crystal & space group & case & theory & mean transverse strain [%] \\
\hline
ilmenite CoMnO$_3$ & - & [0001] axis strained uniaxially by +1.5% & GGA-PBEsol & -0.464 \\
Ga2NP & P3m1 & +2.4% uniaxial strain along [0001] & r²SCAN & -0.458 \\
calcite-type SrCO$_3$ & - & [1$\bar{1}$00] axis strained uniaxially by -3% & r²SCAN & 1.273 \\
WMo2N3 & P-3m1 & -1% uniaxial strain along [1-100] & GGA-PBEsol & 0.249 \\
alpha-Si3N4 & P31c & +0.8% uniaxial strain along [0001] & GGA-PBEsol & -0.185 \\
h-BN & P63/mmc & +1% uniaxial strain along [0001] & r2SCAN+rVV10 & 0.003 \\
AlInO3 & R3c & -4.5% uniaxial strain along [11-20] & DFT-LDA & 1.545 \\
Mo$_3$CrS$_4$Se$_4$ & No. 156 & [11$\bar{2}$0] axis strained uniaxially by -0.8% & rVV10 & 0.178 \\